Simulation summary

Crystal; System; Theory; Remark; Result
amorphous GaZnO_x (Ga/Zn = 5/1); Ga atom (bonded to 4 O at 1.78 to 1.89 Å), pristine, quenched model 6; r2SCAN with semicore states; "such values missed their lab check; a learned potential made the glass"; ⁷¹Ga quadrupolar coupling constant C_Q -19.1 MHz
amorphous InGaO_x (In/Ga = 1/2); Ga atom (bonded to 6 O at 1.91 to 2.17 Å), pristine, quenched model 4; r2SCAN with semicore states; "such values missed their lab check; a learned potential made the glass"; ⁷¹Ga quadrupolar coupling constant C_Q -6.6 MHz
amorphous Ga-Zn oxide (Ga:Zn = 1:1); "Ga atom (bonded to 4 O; 3.57 Å from the defect) at an O vacancy holding two H (charge +2; as one H on metal and a hydroxyl; the missing O was bonded to 2 Ga and 1 Zn; nearest metals Zn at 1.7 Å, Ga at 1.8 Å, Ga at 3.0 Å, Ga at 3.1 Å and Ga at 3.6 Å)"; DFT-r2SCAN; "such values missed their lab check; a learned potential made the glass; includes a lasting rearrangement of the glass"; "⁷¹Ga quadrupolar coupling constant C_Q -18.5 MHz; electric field gradient asymmetry parameter 0.78"
amorphous GaZnO_x (Ga/Zn = 2/1); "Ga atom (bonded to 4 O; to 5 O without the defect; 2.42 Å from the defect) at an O vacancy (charge 0; the missing O was bonded to 2 Ga and 1 Zn; nearest metals Zn at 1.6 Å, Ga at 1.7 Å, Ga at 2.4 Å, Ga at 3.1 Å and Ga at 3.2 Å)"; LAK on r2SCAN geometries; "such values missed their lab check; a learned potential made the glass"; ⁷¹Ga quadrupolar coupling constant C_Q 6.4 MHz
amorphous InGaO_x (In/Ga = 2/1); "Ga atom (bonded to 4 O; 3.58 Å from the defect) at interstitial H (charge -1; as H on metal; nearest metals Ga at 1.7 Å, In at 1.9 Å, In at 2.9 Å, In at 3.2 Å and Ga at 3.6 Å)"; LAK on r2SCAN geometries; "such values missed their lab check; a learned potential made the glass; usually not the lowest form at this charge"; ⁷¹Ga quadrupolar coupling constant C_Q 24.3 MHz
amorphous InGaZnO_x (In/Ga/Zn molar ratio 1/4/1); "Ga atom (bonded to 4 O; 3.41 Å from the defect) at an O vacancy (charge 0; the missing O was bonded to 1 In and 2 Ga; nearest metals In at 1.2 Å, Ga at 1.6 Å, Ga at 3.2 Å, Ga at 3.3 Å and Ga at 3.4 Å)"; HSE06 on r2SCAN geometries; "such values missed their lab check; a learned potential made the glass; includes a lasting rearrangement of the glass"; ⁷¹Ga quadrupolar coupling constant C_Q -17.2 MHz
amorphous In-Ga-Zn oxide (In:Ga:Zn = 1:3:2); "Ga atom (bonded to 4 O; 3.08 Å from the defect) at an O vacancy holding two H (charge 0; as two H on metals; the missing O was bonded to 2 Ga and 2 Zn; nearest metals Zn at 1.9 Å, Ga at 2.0 Å, Ga at 2.1 Å, Zn at 2.4 Å and Zn at 3.4 Å)"; HSE06 on r2SCAN geometries; "such values missed their lab check; a learned potential made the glass"; ⁷¹Ga quadrupolar coupling constant C_Q 14.9 MHz
amorphous Ga2O3; "Ga atom (bonded to 4 O; 3.88 Å from the defect) at interstitial H (charge -1; as a hydroxyl; nearest metals Ga at 2.5 Å, Ga at 2.6 Å, Ga at 2.9 Å, Ga at 3.2 Å and Ga at 3.2 Å)"; DFT-r2SCAN; "such values missed their lab check; a learned potential made the glass; it may ionize in a larger cell; metals trap two of the electrons"; "⁷¹Ga quadrupolar coupling constant C_Q -18.8 MHz; electric field gradient asymmetry parameter 0.57"
amorphous InGaO_x (In/Ga = 1/5); "Ga atom (bonded to 5 O; 2.97 Å from the defect) at interstitial H (charge +1; as a hydroxyl; nearest metals Ga at 2.3 Å, Ga at 2.5 Å, Ga at 2.6 Å, Ga at 3.0 Å and Ga at 3.2 Å)"; DFT-r2SCAN; "such values missed their lab check; a learned potential made the glass"; "⁷¹Ga quadrupolar coupling constant C_Q -5.8 MHz; electric field gradient asymmetry parameter 0.57"
amorphous InGaZnO_x (In/Ga/Zn molar ratio 1/2/1); "Ga atom (bonded to 3 O; to 4 O without the defect; 2.36 Å from the defect) at an O vacancy holding one H (charge +1; as H on metal; the missing O was bonded to 1 In and 2 Ga; nearest metals Ga at 1.9 Å, In at 2.1 Å, Ga at 2.4 Å, Zn at 2.8 Å and In at 3.6 Å)"; DFT-r2SCAN; "such values missed their lab check; a learned potential made the glass"; "⁷¹Ga quadrupolar coupling constant C_Q 64.1 MHz; electric field gradient asymmetry parameter 0.20"
amorphous GaZnO_x (Ga/Zn = 1/2); "Ga atom (bonded to 4 O; 3.52 Å from the defect) at an O vacancy (charge 0; the missing O was bonded to 1 Ga and 3 Zn; nearest metals Zn at 1.7 Å, Zn at 1.8 Å, Zn at 1.9 Å, Ga at 3.0 Å and Zn at 3.2 Å)"; LAK on r2SCAN geometries; "such values missed their lab check; a learned potential made the glass; includes a lasting rearrangement of the glass"; ⁷¹Ga quadrupolar coupling constant C_Q 11.0 MHz
amorphous InGaZnO_x (In/Ga/Zn molar ratio 2/3/1); "Ga atom (bonded to 4 O and 1 H; to 4 O without the defect; 1.97 Å from the defect) at interstitial H (charge -1; as H on metal; nearest metals Ga at 1.9 Å, Ga at 2.0 Å, In at 2.0 Å, Zn at 2.6 Å and In at 3.3 Å)"; LAK on r2SCAN geometries; "such values missed their lab check; a learned potential made the glass; usually not the lowest form at this charge"; ⁷¹Ga quadrupolar coupling constant C_Q 24.6 MHz
amorphous InGaO_x (In/Ga = 1/1); "Ga atom (bonded to 4 O; 3.85 Å from the defect) at an O vacancy holding one H (charge +1; as H on metal; the missing O was bonded to 3 In and 1 Ga; nearest metals Ga at 1.9 Å, In at 2.3 Å, In at 2.6 Å, In at 2.7 Å and Ga at 3.6 Å)"; DFT-r2SCAN; "such values missed their lab check; a learned potential made the glass"; "⁷¹Ga quadrupolar coupling constant C_Q 11.6 MHz; electric field gradient asymmetry parameter 0.12"